DFT results

Task: estimate the HSE06 hybrid DFT result for Mo substituting for Si (site 2 of 2) in kyanite (Al2SiO5) in P-1, triclinic (1 of 4 replaced).
Answer: calculated largest gap near EF 3.229 eV, calculated E_LUMO − E_HOMO 3.229 eV, total magnetic moment per cell 2 μ_B and maximum local spin moment 1.112 μ_B
Experimentally, undoped Al2SiO5 (kyanite, P-1) has a band gap of 9.4 eV (300 K, normal-incidence specular reflectance).

Task: estimate the HSE06 hybrid DFT result for monoclinic CsLiSe in P21/m, monoclinic.
Answer: unit cell dimension a 5.374 Å, unit-cell parameter b 5.401 Å, c lattice constant 8.552 Å, ρ_calc 3.084 g cm⁻³, average nearest-neighbor distance 2.756 Å and average nearest-neighbor distance around Se (CN = 2) 2.336 Å

Q: What does vdW-DF-cx give for a neutral vacancy on the Cu sublattice (site 4 of 4) in triclinic Au3Cu7 in P-1, triclinic (30-atom host supercell, Cu-rich regime) (remark: doubtful: it includes the strain energy of another functional's geometry)?
A: The ΔEf is 1.14 eV.

Q: What does HSE06 hybrid DFT give for the (110) surface of YZrZn2 in P4/mmm (9.6 Å film)?
A: The electronic density of states near the Fermi level (within about 0.2 eV) is 0.587 states/eV per atom.

Q: What does rMS-RPBEl give for tetragonal Ti3Fe2Ga in P4/mmm, tetragonal?
A: The electronic density of states near the Fermi level (within about 0.2 eV) is 0.501 states/eV per atom.

Q: What does DFT-LDA give for the (1 0 0) surface plane of tetragonal HfZrSn2S8 in I-4m2, tetragonal (8.3 Å thick film)?
A: The ionization potential (IP) is 6.02 eV.

Q: What does r2SCAN+D4 give for an isolated sheet of hexagonal AsSeCl in P63mc, hexagonal (2-layer)?
A: The energy of cleavage is 0.33 J m-2.

Q: What does PET-OMat-S (machine-learned potential) give for triclinic Hf4Co2SnSb in P-1, triclinic?
A: The volume is 19.6 Å³ per atom.